Computed values

Ni₂Si (Pnma, orthorhombic), migration of the bromine interstitial, ground state Br on a Si site with the Si kicked out, highest saddle point for migration along [010], Br coordinated by 7 Ni and 2 Si, host Ni and Si displaced from lattice sites by r²SCAN -> shortest Br-Ni distance 2.19 Å, shortest Br-Si distance 2.28 Å, distance of Br from the nearest ideal Si site (a vacated one) 0.90 Å, distance of Br from the nearest vacated Ni site 1.5 Å